Computed values

Within PBEsol, U2Ir2In in P4/mbm is found to have a net moment of 0.18 μB/atom.
Within MACE-MPA-0 (machine-learned potential), TiIrCoCu in Pmmm is found to have a volume of 13.1 Å³/atom.
Within PBEsol, NbRuCo in P63/mmc (remark: without LO-TO splitting) is found to have a top optical phonon of 259 cm-1.
monoclinic MnCoFe6Pt2Ni6 in No. 8 was studied in SOGGA11, where its density of states within about 0.4 eV of the Fermi level equals 1.338 states/eV per atom, its spin polarisation near the Fermi level equals -15.66 % and its largest spin moment on one atom equals 2.569 μB.